Simulation summary

- MgCu₂K₃F₉ (space group P4/nbm, tetragonal): hybrid DFT (HSE06) calculated E_g 4.37 eV